Simulation summary

Formula & Symmetry & Case & Functional & Work function φ [eV] \\
\hline
cubic NiAlGe & F-43m & (110) surface, 9.9-Å-thick slab & LDA & 4.88 \\